According to LDA, Ti2CoIr3 in #166 (remark: doubtful: it includes the strain energy of another functional's geometry) has a mixing enthalpy with respect to Fd-3m TiCo2 and Fd-3m TiIr2 of -92.04 meV/atom. At the r2SCAN-L level, Ti2Co3Ir in #166 (remark: doubtful: it includes the strain energy of another functional's geometry) shows a mixing enthalpy with respect to Fd-3m TiCo2 and Fd-3m TiIr2 of -42.16 meV/atom. At the MACE-MPA-0 (machine-learned potential) level, TiCoIr in Imma (remark: doubtful: the cell and its end members may not have kept one structure) shows a mixing enthalpy with respect to Fd-3m TiCo2 and Fd-3m TiIr2 of -115.5 meV/atom.